| crystal | method | remark | result |
|---|---|---|---|
| Fd-3m ScNi2(110) on Fm-3m Ca(110) | r2SCAN+rVV10 | - | work of separation (WoS) 2.31 J/m2; shortest interatomic distance across the interface 2.73 Å; Φ(ScNi$_2$) − Φ(Ca) 1.32 eV |
| I4/mcm CuAl$_2$ (101)/Fm$\bar{3}$m RbCl (100) | r2SCAN+rVV10 with HSE06 band edges | this method failed a lab check: a barrier's change between two metals on one substrate | Φ$_{Bn}$ 2.60 eV; Φ$_{Bp}$ 3.69 eV |
| Ir (001) deposited on wolframite-structured ZnWO$_4$ (010) | r2SCAN+rVV10 | - | film–substrate separation 2.01 Å |
| K(110) on Ti-ended Ti2AlC(0001) (211 MAX structure) | r2SCAN+rVV10 | - | interfacial cleavage energy 1.06 J/m2; W$_{ad}$ (capped at 2γ_metal) 0.265 J/m2; contact angle 0 degrees; film–substrate separation 3.35 Å |